K<sub>2</sub>Ag<sub>2</sub>SiS<sub>4</sub> (space group Ibam) by r2SCAN+rVV10 → energy of formation -0.85 eV/atom
GeReF8 (space group Amm2) by r2SCAN+rVV10 → energy of formation -2.34 eV/atom
PbAl2S4 (space group I422), no spin by r2SCAN+rVV10 → energy of formation -1.10 eV/atom
SrIn2AsP (space group P-3m1) by GGA-PBE → energy of formation -0.62 eV/atom
K2TaCl6 (space group I4/mmm) by r2SCAN+rVV10 → energy of formation -1.95 eV/atom; vs experiment: K2TaCl6 (phase not stated): formation enthalpy -1648 kJ/mol (single crystal, 298 K)
Mg3TiCo4Ge4 (space group Pm) by r²SCAN → energy of formation -0.27 eV/atom
LaCuSb (space group P6<sub>3</sub>/mmc) by r²SCAN → energy of formation -0.90 eV/atom
PdSeS (space group P3m1) by r2SCAN+rVV10 → energy of formation -0.28 eV/atom